HISS run on Ga vacancy near the SiO2/GaN(1-100) interface, 4.3-Å depth into GaN relative to interface 2, bonded to 4 N atoms (remark: one site in one model; a metastable level in HSE06; the defect moves or rebonds away from this site; the same calculation in HSE06 missed its lab check) finished: transition level above valence band of GaN (+1/0) = 0.58 eV
r²SCAN run on an N vacancy with added H near the interface of Si3N4 on the polar faces of GaN, 1.4 Å into the amorphous Si3N4 from interface 2, the N face, (000-1), of GaN against Si3N4 (remark: one site in one model; the passivant doesn't stay bonded at the defect; its depth differs with its charge; the same calculation in HSE06 missed its lab check) finished: transition level above valence band of GaN (+2/0) = 2.04 eV
r²SCAN run on an N dangling bond (backed by three Ga) with added F near the interface of Al2SiO5 on GaN(0001), 1.2 Å into the GaN from interface 2, the N face, (000-1), of GaN against Al2SiO5 (remark: one site in one model; a lower structure may be missing; the passivant doesn't stay bonded at the defect; the defect moves or rebonds away from this site; its depth differs with its charge; the same calculation in HSE06 missed its lab check) finished: transition level above valence band of GaN (-1/-2) = 1.35 eV
HSE06 run on V_N–2H complex near the Al2O3/GaN(0001) interface, 1.5 Å from the Al2O3/Ga-face GaN(0001) interface (interface 1), on the GaN side (remark: one site in one model; the passivant doesn't stay bonded at the defect; the defect moves or rebonds away from this site; includes a wider rearrangement of the stack; its depth differs with its charge; this method missed its lab check) finished: transition level above valence band of GaN (+5/+3) = 1.40 eV, transition level above valence band of GaN (+3/+1) = 1.95 eV